methylated amorphous SiO2 (a model of SiOCH), with 2.8 Si-CH3 and 1.4 OH per nm², (1,3-cyclohexadiene)(p-cymene)ruthenium adsorbed on a full inhibitor layer of (dimethylamino)trimethylsilane (bound by SiMe3(NMe2) + H* → SiC3H9* + C2H7N; 0.7 per nm²), 1.45 nm² cell; transition-state theory on optB88-vdW//r²SCAN+rVV10 (remark: not checked against measurements; one patch of a glass that a learned potential made; the slab may have a lower form; with estimated vibrations); Arrhenius activation energy of molecular desorption (250 °C): 1.00 eV; log10 of the rate constant of molecular desorption in s⁻¹ (150 °C): 6.9; log10 of the rate constant of molecular desorption in s⁻¹ (250 °C): 9.3; log10 of the rate constant of molecular desorption in s⁻¹ (350 °C): 10.8
a-Si3N4 surface bearing 4.3 NH2 groups and 4.3 NH groups per nm², pyridine adsorbed, simulation cell cross-section 1.16 nm²; transition-state theory on rev-vdW-DF2//r²SCAN+rVV10 (remark: not checked against measurements; one patch of a glass that a learned potential made; the slab has a lower form); Arrhenius activation energy of molecular desorption (250 °C): 0.51 eV; log10 of the rate constant of molecular desorption in s⁻¹ (150 °C): 10.9; log10 of the rate constant of molecular desorption in s⁻¹ (250 °C): 12.1; log10 of the rate constant of molecular desorption in s⁻¹ (350 °C): 12.9
clean W(110), TiCl4 adsorbed, simulation cell cross-section 1.13 nm²; transition-state theory on optB88-vdW//r²SCAN+rVV10 (remark: not checked against measurements); Arrhenius activation energy of molecular desorption (250 °C): 3.21 eV; log10 of the rate constant of molecular desorption in s⁻¹ (150 °C): -20.9; log10 of the rate constant of molecular desorption in s⁻¹ (250 °C): -13.6; log10 of the rate constant of molecular desorption in s⁻¹ (350 °C): -8.6; log10 of the rate constant of molecular desorption in s⁻¹ (450 °C): -5.1
clean Ru(0001), octylphosphonic acid adsorbed, simulation cell cross-section 1.57 nm²; transition-state theory on optB88-vdW//r²SCAN+rVV10 (remark: not checked against measurements; crowded by its periodic images); Arrhenius activation energy of molecular desorption (250 °C): 2.09 eV; log10 of the rate constant of molecular desorption in s⁻¹ (150 °C): -4.6; log10 of the rate constant of molecular desorption in s⁻¹ (250 °C): 0.2; log10 of the rate constant of molecular desorption in s⁻¹ (350 °C): 3.4; log10 of the rate constant of molecular desorption in s⁻¹ (450 °C): 5.7